We ran RPBE on HBr on unpassivated, bare Ta(110) (non-dissociative adsorption, θ = 0.81 nm⁻²) (remark: at best metastable, as a reacted form is lower in r2SCAN+rVV10) and found that its shortest adsorbate–surface Br–Ta distance is 3.00 Å.